With rev-vdW-DF2, we obtain for the reaction SiCl2I2* → SiCl2I* + I* on Si-terminated NbSi2(10-12) (remark: not checked against measurements) a reaction energy with each species adsorbed separately of -1.65 eV.
Calculations on the reaction C6H6* → cyclo[CCHCHCHCHCH]* + H* on Si-terminated tetragonal WSi2(112) with RPBE//rev-vdW-DF2 (remark: not checked against measurements) yield a reaction energy with each species adsorbed separately of -0.82 eV.